First-principles data

When the dissociation of adsorbed CHOH into adsorbed COH and H on Rh(111) is calculated with r2SCAN+rVV10//rev-vdW-DF2 (remark: not checked against measurements; the slab's lower magnetic state isn't used), the ΔE of reaction with adsorbates at infinite separation is -1.01 eV.

We ran rev-vdW-DF2 on the dissociation of adsorbed MoOBr into adsorbed MoBr and O on Mo(111) (remark: this method puts whole depositions too far uphill) and found that its ΔE of reaction with adsorbates at infinite separation is 0.10 eV.

When the reaction Al(Me-amd)Cl2* → Al(Me-amd)Cl* + Cl* on Al/Rh-terminated RhAl(110) (Me-amd: N,N'-dimethylacetamidinate) is calculated with rev-vdW-DF2 (remark: this method puts whole depositions too far uphill), the ΔE of reaction with adsorbates at infinite separation is -0.12 eV.

We ran r2SCAN+rVV10//rev-vdW-DF2 on the reaction Ru(EtCp)2* + H* → Ru(EtCp)* + EtCpH* on Ru(10-15) (EtCpH: 1-ethylcyclopentadiene) (remark: this method puts whole depositions too far uphill) and found that its ΔE of reaction with adsorbates at infinite separation is -2.05 eV.

When CHNH2* dissociation to CNH2* + H* on the NiAl(110) surface exposing both Al and Ni is calculated with optB88-vdW//rev-vdW-DF2 (remark: not checked against measurements), the ΔE of reaction with adsorbates at infinite separation is 0.27 eV.

We ran rev-vdW-DF2//r2SCAN+rVV10 on the reaction SiH3CH3(g) → SiH2CH3* + H* (dissociative adsorption) at neighbouring atoms of two dimers in one row (bare Ge and bare Ge) on clean Si(001)-(2×1) (slab model with a 2.36 nm² lateral cell) (remark: not checked against measurements; a state with two lone dangling bonds may have a lower, spin-polarized form) and found that its E(product) − E(separated reactants) is -1.15 eV.

When the reaction C3H9Si* + H2O → C3H10Si + OH* at a full inhibitor layer of chlorotrimethylsilane (bound by SiMe3Cl → SiC3H9* + Cl*; 2.0 per nm²) on clean tungsten (110) surface (1.48 nm² of surface per supercell) is calculated with rev-vdW-DF2//r2SCAN+rVV10 (remark: r2SCAN+rVV10 missed its lab check on layers' densities and losses), the reaction energy from the separated reactants to the separated products is 0.05 eV.

We ran optB88-vdW//rev-vdW-DF2 on the dissociation of adsorbed CH3NC(CH3)N into adsorbed CH3C(N)NCH2 and H on Cu(111) (remark: not checked against measurements) and found that its ΔE of reaction with adsorbates at infinite separation is 0.82 eV.